DFT results

We ran DFT-r2SCAN on a neutral Ca vacancy in Ca4In2O (space group I41/amd) (site 8e at 0 0.25 0.13, Ca-rich) and found that its formation energy E_f is 0.6 eV. When a neutral O vacancy in CaGeO3 perovskite (space group Pnma) (site 4c at 0.49 0.25 0.57, O-rich) is calculated with DFT-r2SCAN, the formation energy E_f is 4.9 eV. When a neutral Al vacancy defect (VAl) in 1H-CaAlSi (under aluminum-rich conditions) is calculated with DFT-r2SCAN, the formation energy E_f is 0.8 eV. When a neutral P vacancy defect (VP) in Pu(HPO3)2 (space group P-3m1) (under phosphorus-rich conditions) is calculated with r2SCAN+rVV10, the formation energy E_f is 7.2 eV. We ran DFT-r2SCAN on a neutral Si vacancy defect (VSi) in Bi12SiO20 (space group I23) (under silicon-rich conditions) and found that its formation energy E_f is 11.3 eV. When a neutral Mg vacancy defect (VMg) in ordered Mg0.4Hg0.2Zn0.4Se (space group I-4m2) (under magnesium-rich conditions) is calculated with r2SCAN+rVV10, the formation energy E_f is 5.2 eV. We ran DFT-r2SCAN on a neutral Ti vacancy defect (VTi) in Bi12TiO20 (space group I23) (under titanium-rich conditions) and found that its formation energy E_f is 11.7 eV. When a neutral O vacancy defect (VO) in Ta2O5 (space group Pbam) (under O-rich growth conditions, 2a site at x = 0, y = 0, z = 0) is calculated with DFT-r2SCAN (remark: Another defect let the crystal relax to a form that is 4 meV per atom lower, so the crystal is unstable at 0 K, and these numbers are for the undistorted form), the formation energy E_f is 6.4 eV. We ran DFT-r2SCAN on a neutral O vacancy defect (VO) in Dy2O3 (space group P-3m1) (under O-rich growth conditions, 1a site at x = 0, y = 0, z = 0) and found that its formation energy E_f is 6.7 eV. When a neutral Ca vacancy defect (VCa) in Ca2ZnN2 (space group I4/mmm) (under calcium-rich conditions) is calculated with DFT-r2SCAN, the formation energy E_f is 5.5 eV. We ran DFT-r2SCAN on a neutral O vacancy defect (VO) in ordered Ba0.5Ca0.5Ga2O4 (space group Imm2) (O-rich chemical potential, lattice site 4c, frac. coords. [0.19, 0, 0.56]) and found that its formation energy E_f is 4.2 eV. We ran DFT-r2SCAN on a neutral Zn vacancy defect (VZn) in ordered Hg0.5Cd0.25Zn0.25S (space group I-42m) (under zinc-rich conditions) and found that its formation energy E_f is 3.8 eV. We ran r2SCAN+rVV10 on a neutral Au vacancy defect (VAu) in La3Au3Sb4 (space group I-43d) (under gold-rich conditions) and found that its formation energy E_f is 1.0 eV. When a neutral Os vacancy defect (VOs) in ZrOsP (space group P-62m) (under osmium-rich conditions) is calculated with DFT-r2SCAN, the formation energy E_f is 0.4 eV. When a neutral Fe vacancy defect (VFe) in MnFeGe (space group P-3m1) (under iron-rich conditions) is calculated with DFT-r2SCAN, the formation energy E_f is -0.2 eV. When a neutral Ba vacancy defect (VBa) in cubic perovskite LiBaF3 (under barium-rich conditions) is calculated with DFT-r2SCAN, the formation energy E_f is 14.1 eV. When a neutral Ag vacancy defect (Va_Ag) in epsilon-Ag2V4O11 (under silver-rich conditions) is calculated with DFT-r2SCAN, the formation energy E_f is 1.6 eV. We ran DFT-r2SCAN on a neutral Bi vacancy defect (VBi) in Bi2Cu2O2SeS (space group P4mm) (under Bi-rich growth conditions, 1a site at x = 0, y = 0, z = 0) and found that its formation energy E_f is 1.1 eV. We ran r2SCAN+rVV10 on a neutral Se vacancy in SbAsSe3 (space group Pnma) (site 4c at 0.17 0.25 0.97, Se-rich) and found that its formation energy E_f is 1.4 eV. We ran DFT-r2SCAN on a neutral Cu vacancy in Zr6CuBi2 (space group P-62m) (Cu-rich) and found that its formation energy E_f is 1.3 eV. When a neutral S vacancy defect (VS) in ordered HgSe0.8S0.2 (space group R3m) (under sulfur-rich conditions) is calculated with r2SCAN+rVV10 (remark: ends as Hg on S's site beside a vacancy of Hg), the formation energy E_f is 1.2 eV. We ran DFT-r2SCAN on a neutral C vacancy defect (VC) in Al5C3N (space group P63mc) (C-rich growth, 2b site at fractional coordinates 1/3, 2/3, 0.98) and found that its formation energy E_f is 2.8 eV. When a neutral O vacancy defect (VO) in beta-BiFeO3 (Wyckoff 8d, x = 0.2, y = 0.55, z = 0.69, oxygen-rich growth) is calculated with r2SCAN+U (remark: Another defect let the crystal relax to a form that is 4 meV per atom lower, so the crystal is unstable at 0 K), the formation energy E_f is 3.6 eV. When a neutral Mo vacancy defect (VMo) in Y2MoO6 (space group C2/c) (under molybdenum-rich conditions) is calculated with DFT-r2SCAN, the formation energy E_f is 12.7 eV. When a neutral Ti vacancy defect (VTi) in full-Heusler Pd2TiSn (under titanium-rich conditions) is calculated with DFT-r2SCAN (remark: Another defect let the crystal relax to a form that is 5 meV per atom lower, so the crystal may be unstable, though in a metal so small a gain may come from the sampling of k-points), the formation energy E_f is 1.1 eV. When a neutral F vacancy in Na2CaUF8 (space group I-4m2) (F-rich) is calculated with r2SCAN+U, the formation energy E_f is 5.2 eV. We ran DFT-r2SCAN on a neutral Rh vacancy defect (VRh) in L12 NbRh3 (under rhodium-rich conditions) and found that its formation energy E_f is 2.8 eV. When a neutral Ag vacancy defect (VAg) in Ag2CdSiS4 (space group Pmn21) (under silver-rich conditions) is calculated with DFT-r2SCAN, the formation energy E_f is 0.8 eV. When a neutral Ge vacancy defect (VGe) in NaGeTaO5 (space group C2/c) (under germanium-rich conditions) is calculated with DFT-r2SCAN, the formation energy E_f is 9.1 eV. We ran DFT-r2SCAN on a neutral Au vacancy in ScAuSi (space group P-6m2) (Au-rich) and found that its formation energy E_f is 2.0 eV. When a neutral Si vacancy defect (VSi) in Hf3SiO8 (space group I-42m) (under silicon-rich conditions) is calculated with DFT-r2SCAN, the formation energy E_f is 12.8 eV. We ran DFT-r2SCAN on a neutral As vacancy in iridarsenite (IrAs2) (space group P21/c) (site 4e at 0.35 0.63 0.13, As-rich) and found that its formation energy E_f is 3.9 eV.